Simulation summary

## La9Al5S21 [P63]
an estimate of Ce³⁺'s light (r2SCAN+U ΔSCF and a learned potential's force constants) results
estimated Ce³⁺ Stokes shift: 0.29 eV
estimated bandwidth of each component of the Ce³⁺ emission doublet at 300 K: 210 meV